Calculated properties

Formula & Space group & Case & Functional & Remark & Result \\
\hline
K2NaTlI4 & P2/m & neutral K vacancy (site 2 of 2), 32-atom cell, from the pure elements & PBEsol & - & E$_{form}$ 3.6 eV \\
TaAt$_4$ & C2/m, No. 12 & tellurium on the astatine site (site 3 of 3), substituted fraction x = 1/24 & r2SCAN+D3(BJ)-ATM & - & substitution energy E$_{sub}$ 1.1 eV \\
Ta2Mo3CrC6 & P3m1 & neutral Mo vacancy (site 2 of 3), 48-atom cell, from the pure elements & r2SCAN-L & doubtful: it includes the strain energy of another functional's geometry & E$_{form}$ 5.4 eV \\
Ti$_6$C$_2$O & P4$_2$/mnm, No. 136 & boron on the carbon site, 25% B substitution & r2SCAN & - & electronic DOS in a window of about ±0.4 eV centered on the Fermi energy 0.564 states/eV per atom \\
barium hafnium selenide (BaHfSe$_3$) & Cmcm, No. 63 & - & r2SCAN & - & cell volume per atom 30 A^3/atom \\
B2NP & P-4m2 & (100) surface, 13.0 Å film & PBEsol & - & surface energy σ 1.3 J m-2 \\
(11-20) intermetallic Sr$_2$Ca$_4$La surface & P3m1, No. 156 & 9.7-Å-thick slab & HSE06 & - & calculated band gap E$_g$ 0.0 eV \\
Fr2RbBiF6 & Fm-3m & neutral Rb-on-Fr antisite, 40-atom cell, from the pure elements & HSE06 & doubtful: it includes the strain energy of another functional's geometry & E$_{form}$ 0.1 eV \\